First-principles data

| formula | symmetry | functional | remark | result |
|---|---|---|---|---|
| tetragonal Li₃SbS₄ (lithium thioantimonate) | I-42m, no. 121 | DFT-HSE06 | - | calculated band gap 3.35 eV |
| hexagonal Ni₃InSn₂ | P6/mmm, no. 191 | DFT-PBEsol | - | lowest Γ-point phonon frequency excluding acoustic modes (imaginary reported as negative) 83.05 cm-1; phonon resistivity ρ_ph perpendicular to c at T = 300 K 18.85 μΩ-cm; c-axis electron-phonon resistivity at 300 K 3.899 μΩ-cm; λ_e-ph 0.144; electron mean free path at 300 K 19.62 nm |
| rhombohedral Cu₂AlBiO₆ | R3, no. 146 | DFT-PBEsol | doubtful: the cell is unstable against strain in DFT | C11 240.4 GPa; C12 177.4 GPa; C13 105.0 GPa; C33 208.4 GPa; C44 -4.33 GPa |
| rhombohedral InAl₄P₄As | R3m, no. 160 | PET-MAD-S 1.6+D3(BJ) (machine-learned potential) | without LO-TO splitting | maximum zone-center phonon frequency (no LO-TO splitting) 479 cm-1 |